r²SCAN+U gives Ca<sub>2</sub>VF<sub>8</sub> (space group C2/m, monoclinic) an elastic constant (C44) of 26.3 GPa, an elastic constant (C55) of 55.4 GPa, an elastic constant (C66) of 13.8 GPa, an elastic constant (C15) of -4.3 GPa, an elastic constant (C25) of 14.2 GPa and an elastic constant (C35) of 2.8 GPa. r2SCAN meta-GGA predicts that Ba<sub>2</sub>PdZn<sub>2</sub> (space group C2/m, monoclinic) has a unscreened plasma energy of free electrons of 2.87 eV, a least unscreened plasma energy over polarisations of 2.56 eV, a lowest plasmon of 7.06 eV, a plasmonic quality −ε1/ε2 at 633 nm of 0.82, a sunlight absorbed by an opaque piece of 39 % and a daylight through a 10 nm film of 43 %. r2SCAN meta-GGA gives CrFeAl12 (space group Amm2) a volume of 15 Å³/atom. r²SCAN+rVV10 predicts that RbCd<sub>4</sub>As<sub>3</sub> (space group R-3m, rhombohedral) has a permittivity at 633 nm (ε1) of 8.5 and a permittivity at 633 nm (ε2) of 8.3. r²SCAN+U gives Mn<sub>3</sub>TiO<sub>6</sub> (space group P1, triclinic) a nearest neighbours (Ti–O) of 1.86 Å and a nearest neighbours (Mn–O) of 1.88 Å. HSE06 hybrid DFT gives trigonal cesium lithium uranium bromide (Cs3Li2UBr9) (space group P-3m1) a computed least direct gap of 3.10 eV. r2SCAN meta-GGA gives Fe<sub>2</sub>GeP (space group P2<sub>1</sub>/c, monoclinic) an electrons per atom (filled shells, Fe 3d) of 7.0, a band centre from the Fermi level (filled shells, Fe 3d) of -2.34 eV, an electrons per atom (filled shells, Ge 4s) of 1.5, a band centre from the Fermi level (filled shells, Ge 4s) of -8.97 eV, an electrons per atom (filled shells, Ge 4p) of 2.9 and a band centre from the Fermi level (filled shells, Ge 4p) of -3.82 eV. r2SCAN meta-GGA gives LaMg3Pt2 (space group Immm) an interband ε2 (0.5 eV) of 94, an interband ε2 (0.75 eV) of 71, an interband ε2 (1 eV) of 45, an interband ε2 (1.25 eV) of 30, an interband ε2 (1.5 eV) of 20 and an interband ε2 (2 eV) of 12.